Calculated properties

| Compound | System | Method | Remark | Quadrupole coupling C_Q of ¹⁷O [MHz] | Field-gradient asymmetry η |
|---|---|---|---|---|---|
| low-density amorphous InGaZnO₄ (4.75 g/cm³) | O atom (bonded to 1 In and 2 Zn; 3.53 Å from the defect) at an O vacancy (charge +2; the missing O was bonded to 1 In, 1 Ga and 1 Zn; nearest metals In at 2.3 Å, Zn at 2.4 Å, Ga at 2.7 Å, Zn at 2.9 Å and Zn at 3.5 Å) | r2SCAN meta-GGA | such values missed their lab check; a learned potential made the glass; includes a lasting rearrangement of the glass | 4.09 | 0.68 |